DFT results

orthorhombic CsPrCdTe3(010) slab [Cmcm]; r2SCAN+rVV10 (remark: 4f levels left out); electron affinity at the semilocal level 1.46 eV; ionization energy (IE) calculated with a semilocal XC functional 3.07 eV
Cu2MgSiTe4 [I-42m]; DFT-HSE06; formation energy per atom -0.41 eV atom⁻¹
Ba2YCu4O8 [Cmmm]; DFT-r2SCAN; crystal density 6.15 g/cm³; decomposition energy (negative if stable) -9 meV per atom; atomization energy per atom 5.00 eV atom⁻¹; DOS at the Fermi level 0.15 per eV per atom [measured: density 6.1 g/cm³]
hexagonal BaGa(BO3)F2 [P63/m]; r2SCAN+rVV10; modulus of rigidity 46 GPa; E 117 GPa
tetragonal Sc6Pt5 [I4/mmm]; r2SCAN+rVV10; modulus of rigidity 43 GPa; E 115 GPa
Mo2AlC MAX phase, P(i) center; DFT-r2SCAN; P binding energy (one added atom) -2.20 eV; lattice volume expansion due to a single phosphorus interstitial 19.4 Å³; net cell magnetic moment change ΔM for one added P atom 0.00 Bohr magnetons
Zr2InC MAX phase(10-10) slab, slab: large; DFT-r2SCAN; r²SCAN ΔE_ads(F) -2.328 eV
orthorhombic ZrTi3N4 [Cmmm]; DFT-r2SCAN (remark: 100% if the elements aren't told apart); percentage area of the main crystallographic form in the equilibrium habit 67 %
cubic Zr3Cd3N(331) slab [Fd-3m]; r2SCAN+rVV10; surface energy γ 1.78 J/m^2
orthorhombic BiInTe(001) slab [Pnma]; r2SCAN+rVV10; surface energy γ 0.40 J/m^2
Ni2PtGa [P4/mmm]; DFT-r2SCAN; bulk modulus 212 GPa
triclinic Ca4MgAl2Si3O14 [P1]; DFT-r2SCAN; average volume per atom 12.6 Å³ per atom
monoclinic MgBeSi2P4 [C2]; r2SCAN+rVV10; formation energy per atom -0.45 eV atom⁻¹
hexagonal CaCuP [P63/mmc]; DFT-r2SCAN; crystal density 4.07 g/cm³; decomposition energy (negative if stable) -131 meV per atom; atomization energy per atom 4.12 eV atom⁻¹; DOS at the Fermi level 0.04 per eV per atom
Heusler LiNi2Sn(110) slab, ISPIN = 1; DFT-r2SCAN; surface energy γ 1.11 J/m^2
monoclinic K3AlO3 [C2/m]; HSEsol; formation energy per atom -2.06 eV atom⁻¹
wolframite-type manganese molybdate [P2/c]; r2SCAN+rVV10; largest atomic magnetic moment 3.92 Bohr magnetons; saturation magnetization 0.00 T; energy of the lowest non-ferromagnetic order relative to the ferromagnetic state -39 meV per magnetic atom
infinite-layer CaCuO2(102) slab; r2SCAN+rVV10; surface energy γ 1.36 J/m^2
orthorhombic LiAg3Au3 [Cmmm]; DFT-r2SCAN; theoretical bandgap 0.00 eV
orthorhombic LaAsS [Pnma]; r2SCAN+rVV10; formation energy per atom -1.93 eV atom⁻¹
monoclinic CuBe35Se36 [Cm]; DFT-r2SCAN; average volume per atom 18.2 Å³ per atom
Sr4Zr3TiO12 [P21], (100) surface; DFT-r2SCAN; surface energy γ 2.26 J/m^2
B2 nickel monoaluminide [Pm-3m]; derived from r2SCAN, and from the RPA on the lowest face (on RPBE's orbitals, with r2SCAN's relaxation); Rice–Thomson ratio μb/γ (b = atomic spacing, γ = RPA surface energy) 10.5
Sc5Cu2 [C2/c]; DFT-r2SCAN; net magnetic moment μ 0.00 μB per atom
monoclinic CdSb2S4 [C2/m], Vac(Sb)× center, antimony chemical potential at its upper limit; r2SCAN+rVV10; formation energy E_f 2.55 eV
Cd2TeO5 [C2/c]; DFT-HSE06; theoretical direct gap Eg^dir 2.25 eV
tetragonal ScMgAl2(211) slab [P4/mmm]; DFT-r2SCAN; WF 3.77 eV
hexagonal BaPd3Al2 [P6/mmm]; r2SCAN with the RPA's correction; mean formation energy of a set of vacancies (RPA-corrected) 1.22 eV
rhombohedral PtCu6(0001) slab [R-3]; learned potential, on a structure that it relaxed and DFT didn't; H adsorption energy from a machine-learned potential (geometry optimized with that potential, not DFT) -0.344 eV; CO adsorption energy from a machine learning potential (structure relaxed with that potential, not DFT) -1.34 eV; E_ads(H) − E_ads(CO) (ML potential energies and geometry, not DFT-relaxed) 1.00 eV
monoclinic MoAl31Sb8As24 [Cm]; r2SCAN+rVV10; crystal density 3.96 g/cm³; decomposition energy (negative if stable) 74 meV per atom; atomization energy per atom 3.84 eV atom⁻¹
tetragonal Ca3Al2O6 (tricalcium aluminate) [I4/mmm]; GW (G0W0 from r2SCAN); theoretical bandgap 5.27 eV
monoclinic In31WTe16S32 [Cm]; r2SCAN+rVV10 (remark: the magnetic order is undecided); net magnetic moment μ 0.04 μB per atom